Task: estimate the DD-PBE0 on HSE06 geometries result for Li at the In position in cubic diindium trioxide (charge -1, spin 1/2, on the In site with 6 O at a mean 2.19 Å, about C1 symmetry, nucleus: In with 6 O at 2.09 to 2.28 Å, 2.28 Å from the atom with the most spin) (remark: this charge is never the stable one; the isotropic part lacks core polarization).
Answer: isotropic hyperfine coupling constant a_iso for ¹¹⁵In -55.7 MHz and ¹¹⁵In dipolar hyperfine coupling T (A∥ = A_iso + 2T) -1.94 MHz

Task: estimate the DD-PBE0 on HSE06 geometries result for Ag at the Ga position in indium gallium zinc oxide in P2/m (Ga and Zn ordered in rows, charge +1, spin 1/2, about Cs symmetry, nucleus: In with 6 O at 2.13 to 2.23 Å, 4.86 Å from the atom with the most spin, mean of 2 alike) (remark: the isotropic part lacks core polarization).
Answer: isotropic hyperfine coupling constant a_iso for ¹¹⁵In -3.50 MHz and ¹¹⁵In dipolar hyperfine coupling T (A∥ = A_iso + 2T) 0.29 MHz